{"formula": "amorphous InGaZnO4 with 6.9 OH per nm²", "case": "surface O atom (bonded to H and Ga, and to Zr of the adsorbate; 0.7 Å below the adsorbate-free surface's top heavy atom) beside intact adsorbed ZrCl4, coverage 0.86 per nm²", "xc": "r²SCAN+rVV10", "remark": "one small patch, and a learned potential made the glass; the surface is metastable, as it has a lower form; a bond of the surface opens", "oxygen–hydrogen bond length [Å]": 0.97, "oxygen–gallium bond length [Å]": 1.85, "surface–adsorbate O–Zr bond length [Å]": 2.22}
{"formula": "diffusion of the As interstitial or interstitialcy along the Σ5 (310)[001] symmetric tilt grain boundary in diamond-cubic Si", "case": "in the 0 charge state", "xc": "DD-PBE0", "remark": "not checked against measurements", "defect segregation energy E_seg, referenced to the same defect in bulk silicon (negative if bound) [eV]": -1.42}
{"formula": "adsorbate-free Mo(110)", "case": "O atom (in C10H14CuO4; bonded to C and Cu, and to Mo of the surface) of the adsorbed product of the step Cu(acac)2 → Cu(acac)* + acac*, at a coverage of 0.89/nm²", "xc": "r²SCAN ΔSCF on r²SCAN+rVV10 geometries", "remark": "its lab check passed, but had no case like this; the product may have lower forms", "O 1s core-level binding energy (CLBE, Fermi-level reference, aligned to one measured peak) [eV]": 531.32}
{"formula": "CF3C(O)O on Cu(111)", "xc": "rev-vdW-DF2", "closest O(ads)–Cu(surf) contact [Å]": 2.01, "d(O–C) in the adsorbate [Å]": 1.26, "length of the C–C bond in the adsorbed state [Å]": 1.55, "d_max(C-F) within the adsorbate [Å]": 1.36}
{"formula": "one Zn atom on free-standing monolayer h-BN with a single B vacancy", "xc": "RPBE on r²SCAN+rVV10 geometries", "remark": "the same calculation in r2SCAN+rVV10 missed its lab check", "depth of the deepest binding site below the free-atom energy (positive if bound) [eV]": 4.01, "energy of the transition state for crossing the sheet, with the free atom as zero [eV]": -3.19, "lowest-energy-site energy with respect to an adatom on the pristine monolayer [eV]": -4.11, "energy change from an adatom on the pristine sheet to the transition state for crossing the sheet [eV]": -3.29}
{"formula": "alpha-quartz silica", "case": "carbon dopant on a silicon site (C_Si), charge -1, spin 1/2, about C1 symmetry, nucleus: Si with 4 O at 1.61 to 1.63 Å, 2.65 Å from the atom with the most spin", "xc": "r²SCAN on HSE06 geometries", "remark": "this charge is never the stable one; the isotropic part lacks core polarization", "isotropic hyperfine interaction with the ²⁹Si nucleus [MHz]": -19.4, "axial spin-dipolar term b of the ²⁹Si A-tensor (A∥ = a_iso + 2b) [MHz]": -2.13}
{"formula": "non-crystalline HfO2 with 6.7 surface OH groups per square nanometer", "case": "reaction MoF6 → MoF5* + F* (with one of the surface's O pulled off it and onto the Mo in the product's settled form), supercell area 1.19 nm², p_gas = 10 Pa", "xc": "transition-state theory on rev-vdW-DF2//r²SCAN+rVV10", "remark": "this method missed its lab check on sticking probabilities; a higher saddle may lie on the way; one patch of a glass that a learned potential made; other bonds change too", "log k_b (base 10, backward reaction, s⁻¹) at 250 °C": 0.7, "base-10 logarithm of the reactive sticking coefficient, 250 °C": 0.0}
{"formula": "corundum (alumina)", "case": "carbon dopant on an aluminum site paired with a hydrogen interstitial (C_Al–H_i), q = +1, S = 1/2, approximately C1 symmetry", "xc": "HSE06", "remark": "this charge is never the stable one", "spin population summed over all Al atoms [electrons]": 0.04, "spin population summed over all C atoms [electrons]": 0.67, "spin population summed over all H atoms [electrons]": 0.01, "spin population summed over all O atoms [electrons]": 0.28}
{"formula": "Ru(cymene)(chd) adsorbed on Ru(0001)", "case": "chd: 1,3-cyclohexadiene, cymene: p-cymene", "xc": "r²SCAN+rVV10//rev-vdW-DF2", "remark": "the same calculation in rev-vdW-DF2 missed its lab check", "adsorption energy ΔE_ads (exothermic negative) [eV]": -2.34, "ΔE_f (vs. Ru(s), CH4(g), H2(g)) [eV]": 15.53}
{"formula": "initially clean Ge(100)-p(2×2) with buckled dimers after adsorption of 15.6 F atoms per nm²", "case": "removal of one surface atom as GeF3(g), cell area 1.28 nm²", "xc": "HSE06//r²SCAN+rVV10", "remark": "not checked against measurements; a rebuilt layer, which a real surface needn't reach; an upper bound", "removal energy at the easiest site found, with any ligands taken from the surface [eV]": 2.19}
{"formula": "Hf0.5Zr0.5O2 (polar orthorhombic Pca2₁) doped with Mn on 6.25% of the cation sublattice and charge-balanced by vacancies on 3.12% of O sites", "case": "cell relaxed to zero stress, single Hf15Zr15Mn2O62 SQS, lowest-energy polarization inversion path found with no imposed uniformity, 32 f.u.", "xc": "LDA", "remark": "not checked against measurements", "ferroelectric switching barrier [meV per formula unit]": 33.3}
{"formula": "zinc blende Al0.67Sc0.33N with Ge on 6.25% of the cation sites and compensating vacancies on 2.08% of the cation sites", "case": "stress-free, one quasi-random Al28Sc16Ge3N48 cell", "xc": "HSE06 on r²SCAN+rVV10 geometries", "remark": "this method missed its lab check", "computed energy band gap (counting any defect levels) [eV]": 2.95}
{"formula": "free-standing (101) slab of polar orthorhombic (Pca21) Hf0.5Zr0.5O2 with 8 cation layers", "case": "P ∥ c, alternating Hf/Zr planes, 5 H2O(ads)/37 Å² on each face", "xc": "r²SCAN+rVV10", "remark": "not checked against measurements", "percentage change from bulk in the separation of cation layers 7 and 8 (labelled from the positively polarised face) [%]": 1.2}
{"formula": "gas-phase dissociative electron attachment e⁻ + ZnMe(O2CH) → Zn(O2CH)⁻ (rearranged) + CH3", "xc": "ωB97M-V//ωB97X-D3(BJ)", "remark": "not checked against measurements", "thermochemical threshold E_th(0 K) [eV]": 1.20}
{"formula": "Si-O bond-breaking step in the hydrolysis of Hf silicate by liquid water (cluster model Si(OH)3-OHf(OH)3)", "case": "associative mechanism, in pure water, 3 extra water molecules treated explicitly", "xc": "PBE0-D3(BJ)/SMD//B3LYP-D4", "remark": "this method missed its lab check; includes the metal's uptake of water; the metal may hold too few waters; forms with a further bridge, which can be much lower, were left out", "free energy of the pre-reaction complex with respect to the isolated reactants at 25 °C [kJ mol⁻¹]": -40.6, "first transition-state free energy with respect to infinitely separated reactants (silicon–oxygen bond formation and hydrogen transfer, 25 °C) [kJ mol⁻¹]": 35.9, "Gibbs free energy of the intermediate (adduct) relative to the separated reactants at 25 °C [kJ mol⁻¹]": 13.1, "free energy of the second transition state (Si–O bond breaking) relative to the isolated reactants at 25 °C [kJ mol⁻¹]": 26.4, "Gibbs free energy change from the separated reactants to the product complex at 25 °C [kJ mol⁻¹]": -13.0}
{"formula": "gaseous CH2=CF", "case": "name: 1-fluorovinyl radical", "xc": "ωB97M-V without VV10//ωB97X-D3(BJ)", "dipole moment μ [D]": 1.05}
{"formula": "BP", "sg": "F-43m", "case": "Mn on B's site at the coherent twin boundary on (111), a rotation twin, charge -1", "xc": "PBEsol on r²SCAN geometries", "remark": "not checked against measurements; the charge may not stay on the guest; the guest's magnetic state differs between sites", "dopant segregation energy at the site closest to the fault plane, taken from the side of the polar fault with the lower dopant energy, negative values meaning segregation is favored [eV]": 0.486}
{"formula": "gas-phase SiCl(NH3) fragmenting into Si(NH3) and atomic chlorine", "xc": "r²SCAN-D4//ωB97X-D3(BJ)", "remark": "not checked against measurements", "BDE at 0 K [eV]": 4.31}